| compound | system | theory | remark | spin-up minus spin-down electron count in the atom's Voronoi cell [electrons] |
|---|---|---|---|---|
| c-elemental silicon | interstitial Hf, charge +2, spin 1, about C3v symmetry, nucleus: Si with 4 Si at 2.34 to 2.45 Å and 1 Hf at 2.85 Å, 2.85 Å from the atom with the most spin, mean of 3 alike | DD-PBE0 on HSE06 geometries | the ground state is unsure | 0.118 |